Calculated properties

Task: estimate the transition-state theory on ωB97M-V//r2SCAN+rVV10 result for the reaction O-H* + Ru(acac)2(CO)2 → O-Ru(acac)(CO)2* + Hacac (Ru(acac)2(CO)2 = bis(acetylacetonato)dicarbonylruthenium) at a full inhibitor layer of (dimethylamino)trimethylsilane (bound by SiMe3(NMe2) + H* → SiC3H9* + C2H7N; 2.8 per nm²) on amorphous SiO2 with 4.1 OH per nm² (1.45 nm² cell, gas at 10 Pa) (remark: not checked against measurements; from a constrained structure, not a true saddle; one patch of a glass that a learned potential made; the slab has a lower form; with estimated vibrations).
Answer: log10(k/s⁻¹) from the adsorbed state at 250 °C -24.5

Task: estimate the transition-state theory on optB88-vdW//r2SCAN+rVV10 result for the reaction Ru(tmm)(CO)3 → Ru(tmm)(CO)2* + CO (Ru(tmm)(CO)3 = tricarbonyl(trimethylenemethane)ruthenium) at a full inhibitor layer of benzenethiol (bound by PhSH + NH2* → C6H5S* + NH3; 3.4 per nm²), less one molecule per cell, on amorphous Si3N4 surface with 4.3 NH2 nm⁻² and 4.3 NH nm⁻² (supercell area 1.16 nm², p_gas = 10 Pa) (remark: not checked against measurements; an unconfirmed saddle; its edge-sharing tetrahedra may be unusually reactive; one patch of a glass that a learned potential made; the slab has a lower form; with estimated vibrations).
Answer: log10(k/s⁻¹) from the adsorbed state at 250 °C -6.2